{"compound": "LaMg2Ge2", "space_group": "P4/mmm", "method": "DFT (r2SCAN)", "mean La Bader volume [Å^3]": 24.4, "mean Mg Bader volume [Å^3]": 8.8, "mean Ge Bader volume [Å^3]": 35.1}
{"compound": "V6PdAs", "space_group": "Pm-3", "method": "DFT (r2SCAN)", "mean V Bader volume [Å^3]": 11.5, "mean Pd Bader volume [Å^3]": 19.7, "mean As Bader volume [Å^3]": 19.1}
{"compound": "NiGaBO4", "space_group": "Cmcm", "method": "r²SCAN+U", "mean Ni Bader volume [Å^3]": 8.5, "mean Ga Bader volume [Å^3]": 8.2, "mean B Bader volume [Å^3]": 1.2, "mean O Bader volume [Å^3]": 11.1}
{"compound": "FrRb2As", "space_group": "Cmcm", "method": "r²SCAN+rVV10", "mean Fr Bader volume [Å^3]": 58.1, "mean Rb Bader volume [Å^3]": 35.6, "mean As Bader volume [Å^3]": 61.3}
{"compound": "Ca4Ag3In", "space_group": "Pmm2", "method": "DFT (r2SCAN)", "mean Ca Bader volume [Å^3]": 16.4, "mean Ag Bader volume [Å^3]": 37.9, "mean In Bader volume [Å^3]": 42.0}
{"compound": "Pt3Cu2In", "space_group": "Cmmm", "method": "DFT (r2SCAN)", "mean Pt Bader volume [Å^3]": 18.0, "mean Cu Bader volume [Å^3]": 10.4, "mean In Bader volume [Å^3]": 13.5}
{"compound": "NbVW4Mo2", "space_group": "P-4m2", "method": "DFT (r2SCAN)", "mean Nb Bader volume [Å^3]": 13.4, "mean V Bader volume [Å^3]": 10.5, "mean W Bader volume [Å^3]": 17.5, "mean Mo Bader volume [Å^3]": 15.9}
{"compound": "CaCuAs", "space_group": "P6_3/mmc", "method": "DFT (r2SCAN)", "mean Ca Bader volume [Å^3]": 13.6, "mean Cu Bader volume [Å^3]": 17.2, "mean As Bader volume [Å^3]": 28.6}
{"compound": "PbSeO3", "space_group": "P2_1/c", "method": "DFT (r2SCAN)", "mean Pb Bader volume [Å^3]": 21.8, "mean Se Bader volume [Å^3]": 14.8, "mean O Bader volume [Å^3]": 14.5}
{"compound": "Ag2PdF8", "space_group": "P2_1/c", "method": "DFT (r2SCAN)", "mean Ag Bader volume [Å^3]": 15.0, "mean Pd Bader volume [Å^3]": 10.4, "mean F Bader volume [Å^3]": 12.5}
{"compound": "TiTa2Ir", "space_group": "P4_2/mmc", "method": "DFT (r2SCAN)", "mean Ti Bader volume [Å^3]": 10.8, "mean Ta Bader volume [Å^3]": 15.4, "mean Ir Bader volume [Å^3]": 24.6}
{"compound": "švenekite (CaH4As2O8)", "method": "DFT (r2SCAN)", "mean Ca Bader volume [Å^3]": 12.1, "mean H Bader volume [Å^3]": 1.5, "mean As Bader volume [Å^3]": 7.8, "mean O Bader volume [Å^3]": 16.2}